Simulation summary

GGA-PBEsol run on HfCrN (P4/nmm, No. 129), (100) surface, d_slab = 9.3 Å (remark: doubtful) finished: density of states within about 0.2 eV of the Fermi level = 0.512 states/eV per atom, spin polarisation near the Fermi level = 9.52 %, largest spin moment on one atom = 1.485 μB
r2SCAN+rVV10 run on Mn3P (Cmcm, No. 63), (001) surface, d_slab = 6.9 Å (remark: not the ground state) finished: work function = 3.83 eV
GGA-PBEsol run on MoIr5 (C2/m), (010) surface, 3.8 Å film finished: surface energy = 3.38 J/m²
r2SCAN meta-GGA run on Co6Mg3AlSi2 (Immm, No. 71) finished: mean distance from Al to its 8 nearest neighbours = 2.504 Å
vdW-DF-cx run on RhNiCuZn (F-43m, No. 216), (110) surface, d_slab = 6.1 Å finished: density of states within about 0.2 eV of the Fermi level = 1.411 states/eV per atom
r2SCAN+rVV10 run on TiFePd4 (Cmmm, No. 65), neutral vacancy on the Ti sublattice, supercell of 36 atoms (remark: doubtful) finished: density of states within about 0.4 eV of the Fermi level = 0.636 states/eV per atom, spin polarisation near the Fermi level = -41.51 %, net spin moment of the cell = 18.83 μB, largest spin moment on one atom = 3.295 μB
r2SCAN meta-GGA run on Ni2InBi (P-6m2, No. 187), neutral vacancy on the Bi sublattice (site 1 of 2), 36-atom supercell, referenced to the pure elements finished: formation energy = 2.00 eV
HSE06 hybrid DFT run on MgV2Ga4 (I4/mmm), neutral Mg vacancy, 28-atom cell finished: density of states within about 0.4 eV of the Fermi level = 0.333 states/eV per atom
GGA-PBEsol run on LaScCu2O4 (C2/m) (remark: doubtful: it relaxed to a cell whose proportions differ from the given one's by over 8%) finished: volume = 15.2 Å³ per atom
GGA-PBEsol run on BaCaZnTe3 (Cmcm, No. 63), neutral Ba-on-Ca antisite, supercell of 36 atoms finished: calculated widest gap near the Fermi level = 1.125 eV, calculated gap between filled and empty levels = 1.125 eV
SevenNet-l3i5 (machine-learned potential) run on Mg2ZnO3 (Cmc21), (110) surface, 9.8 Å film finished: surface energy = 1.10 J/m²
r2SCAN meta-GGA run on CuFeBr3I (P1), S substituting for Br (site 2 of 3), 1 in 12 finished: lattice constant a = 5.819 Å, lattice constant b = 5.892 Å, lattice constant c = 6.777 Å, mean distance from the doped site to its 2 nearest neighbours = 2.144 Å, change in volume per atom = -1.525 %
DD-RSH-CAM run on rhombohedral perovskite BiAlO3, Li-for-Al substitution, 1 of 8 replaced finished: calculated widest gap near the Fermi level = 2.508 eV, calculated gap between filled and empty levels = 2.378 eV
GGA-PBEsol run on Au3Ga2Al (Pmmn, No. 59), (001) surface, d_slab = 5.2 Å (remark: doubtful) finished: work function = 4.52 eV
LDA+U run on monoclinic InVO4 (C2/m, No. 12), P-for-O substitution (site 1 of 5), 1 of 32 replaced finished: net spin moment of the cell = 1 μB, largest spin moment on one atom = 0.447 μB
DFT-LDA run on Nb5Se4 (I4/m, No. 87), Co-for-Nb substitution (12-fold site), 1 of 15 replaced (remark: doubtful: it includes the strain energy of another functional's geometry) finished: substitution energy = 0.91 eV
GGA-PBEsol run on Cu4GaP10 (R3m), neutral Cu interstitial, 30-atom cell finished: density of states within about 0.4 eV of the Fermi level = 0.222 states/eV per atom
HSE06+D3(BJ) run on Mo3VSe7Te (Cm), sheet, 2 layers (remark: doubtful) finished: work function = 5.73 eV
r2SCAN meta-GGA run on Sn3GeSi2 (Cm, No. 8), (010) surface, d_slab = 8.5 Å, hydrogen termination finished: ionization potential = 4.66 eV
GGA-PBEsol run on Hf6CuTe2 (P-62m, No. 189) finished: lowest optical phonon at the zone centre (negative if imaginary) = 82.94 cm⁻¹
GGA-PBEsol run on BaY3Ru (Pmma) finished: bulk modulus = 30 GPa
r2SCAN meta-GGA run on YNi2Al2 (I4/mmm) finished: lattice constant a = 4.053 Å, lattice constant c = 19.77 Å
SevenNet-l3i5 (machine-learned potential) run on D022 TaAl3, Fe-for-Al substitution (site 1 of 2), 1 of 27 replaced finished: substitution energy = 1.03 eV
PET-MAD-S 1.6 (machine-learned potential) run on Hf2Zr4S3 (P-1, No. 2) finished: bulk modulus = 130 GPa